Computed values

NiZrF6 in R-3; PBEsol+SOC; largest atomic spin magnetic moment 1.710 Bohr magnetons; max. abs. orbital moment on a single atom 0.167 Bohr magnetons
InMoOCl4 in #5; rVV10; largest atomic spin magnetic moment 0.447 Bohr magnetons